CsAgF₃ [I4/mcm, #140] / r²SCAN shifted to the HSE06 gap / calculated absorption onset energy minus bandgap 0.14 eV / direct absorption onset at α = 10 μm⁻¹ 2.36 eV / coefficient of direct absorption for 589 nm light 0.90 per μm / photovoltaic efficiency limit of a 0.5 μm film from direct optical transitions 19.4 %
Bi₇Ti₄TaO₂₁ [C2, #5] / r2SCAN meta-GGA / Vzz(Ta) 9.35 ×10²¹ V/m² / Ta-site field-gradient asymmetry parameter 0.31 / absolute value of the nuclear quadrupole coupling constant of tantalum 717 MHz / highest nuclear quadrupole resonance frequency of tantalum 152 MHz
Mg₂₄Zr₅ [I4̄3m, #217] / r2SCAN meta-GGA / Zr 4d electron count per atom (filled states) 3.6 / normalized first moment of the occupied Zr 4d projected density of states about EF -1.15 eV
MgV₄O₈ [Pm, #6] / r²SCAN+U / stiffness coefficient c11 246 GPa / stiffness coefficient c12 103 GPa / stiffness coefficient c13 121 GPa / stiffness coefficient c22 289 GPa / stiffness coefficient c23 83.3 GPa / stiffness coefficient c33 210 GPa
AlTiV₂O₆ [R3, #146] / r²SCAN+U / band-gap shift per unit pressure -1.2 meV/GPa / calculated band-gap deformation potential dE_g/d ln V 0.27 eV / calculated change in the smallest direct energy gap per unit volumetric strain 0.22 eV / fractional change in magnetic moment per fractional change in volume 0.23 / modulus of hydrostatic compression 219 GPa
BaSr₂As₆ [Cmmm, #65] / r²SCAN+rVV10 / ΔEf -0.85 eV per atom
K₂Fe(CO₃)(PO₄) [P2₁/m, #11] / r²SCAN+U / Vzz(C) 2.86 ×10²¹ V/m² / C-site field-gradient asymmetry parameter 0.44 / Vzz(P) -1.74 ×10²¹ V/m² / P-site field-gradient asymmetry parameter 0.31
BiSnTaO₆ [P3̄1c, #163] / r2SCAN meta-GGA / Sn 5p electron count per atom (filled states) 0.8 / normalized first moment of the occupied Sn 5p projected density of states about the VBM -4.65 eV / Ta 5d electron count per atom (filled states) 2.3 / normalized first moment of the occupied Ta 5d projected density of states about the VBM -4.37 eV / O 2p electron count per atom (filled states) 5.0 / normalized first moment of the occupied O 2p projected density of states about the VBM -3.08 eV
YRh₂Au [P4/mmm, #123] / r2SCAN meta-GGA / size of the spin moment per rhodium atom with spin-orbit interaction included 0.43 μB / total spin magnetic moment with spin-orbit coupling 0.82 μB per formula unit
Ti6CuSb2 [P-62m] / r2SCAN meta-GGA / ωp 2.36 eV / rms electron group velocity at EF 2.24 ×10⁵ m/s / λ × ρ0 20.8 ×10⁻¹⁶ Ω m² / ħω_p,min 1.22 eV / ωp,max 3.70 eV / ρλ product along the best axis 8.77 ×10⁻¹⁶ Ω m²
CuAsCl [R3̄m, #166] / r²SCAN+rVV10 / normalized first moment of the occupied Cl 3p projected density of states about the VBM -4.34 eV
CaP₄O₁₁ [P2₁/c, #14] / r2SCAN meta-GGA / P 3p electron count per atom (filled states) 1.2 / normalized first moment of the occupied P 3p projected density of states about the VBM -5.83 eV / O 2p electron count per atom (filled states) 5.0 / normalized first moment of the occupied O 2p projected density of states about the VBM -2.88 eV